P63/mmc MoTe2(0001) on P42/nmc HfO2(101) by r2SCAN+rVV10 with HSE06 band edges -> valence offset (film less substrate) 2.56 eV, conduction offset (film less substrate) -2.54 eV
CuAu(101) deposited on LaAlO₃(112̄0) by r2SCAN+rVV10 -> spacing 2.15 Å
Fe(110) on Ga2O3(010) (β-gallia structure) by r2SCAN+rVV10 (remark: this method failed a lab check: a work of adhesion's change between two substrates) -> work of separation 2.68 J/m², work of adhesion (at most twice the metal's surface energy) 2.68 J/m², contact angle 93.3 degrees
hexagonal La(0001)/La₂SiO₅(010) interface, lattice match 2 by r2SCAN+rVV10 -> shortest distance across 2.42 Å, interface dipole 1.37 eV
Ba₂ZnSb₂(011)/InSe(0001) (P6̄m2) interface, lattice match 2 by r2SCAN+rVV10 -> work of separation 0.319 J/m², shortest distance across 3.28 Å, interface dipole -0.751 eV
La₃Cu₄Si₄ (Immm) by r²SCAN -> energy given off on taking up solid Al 0.64 eV per Al atom, mass that the first step takes up as Al 4.3 %
Ta(110)/MoO₃(100) interface by r2SCAN+rVV10 -> shortest distance across 1.95 Å, interface dipole -1.60 eV
SiO₂ (I4̄2d) by r²SCAN -> density 2.23 g/cm³, energy above competing phases 6 meV/atom, cohesive energy 6.47 eV/atom; vs observed: SiO2 (amorphous, fused quartz): density = 2200 kg/m³ (298 K); SiO2 (cristobalite): cohesive energy = 1845 kJ/mol
film of RuO₂(100) on LaSF(001), lattice match 2 by r2SCAN+rVV10 with HSE06 band edges (remark: this method failed a lab check: a barrier's change between two metals on one substrate) -> electron barrier 0.719 eV, hole barrier 1.63 eV
In0.875Ga0.125As/InP on InP(001) by HSE06 with spin–orbit coupling -> electron barrier from the first layer into the second 0.460 eV, hole barrier from the first layer into the second 0.555 eV, computed first layer's gap 0.369 eV, computed second layer's gap 1.38 eV
AlInN₂(100) [wurtzite (11-20)]/Si₃Ge(110) [diamond structure (100)] interface by r2SCAN+rVV10 -> shortest distance across 1.74 Å, interface dipole -0.861 eV
Re(0001)/tetragonal HfO₂(101) interface by r2SCAN+rVV10 (remark: this method failed a lab check: work of separation) -> work of separation 1.58 J/m²